First-principles data

Q: What does HSE06 give for Ru2Co2Ni (#10) ((001)-plane biaxial strain: -2%) (remark: doubtful)?
A: The energy relative to the unstrained cell is 15.47 meV/atom and the mean in-plane stress, positive in tension is -8.375 GPa.